First-principles data

formula; space group; case; functional; rise of the phonon-limited resistivity with temperature at 300 K in r2SCAN, with any correction for spin-orbit coupling [% per K]
Lu3S4; I4/mmm; -; Ziman's formula (on r2SCAN's electron-phonon coupling, with PBEsol's spin-orbit correction); 0.369
Y2IrGe; P21/m; -; Ziman's formula (on r2SCAN's electron-phonon coupling, with PBEsol's spin-orbit correction); 0.348
Th2CuC2; I4/mmm; spin-orbit: if heavy; Ziman's formula (on r2SCAN's electron-phonon coupling, with PBEsol's spin-orbit correction); 0.421
TiTa5C4; C2/m; -; Ziman's formula (on r2SCAN's electron-phonon coupling, with PBEsol's spin-orbit correction); 0.426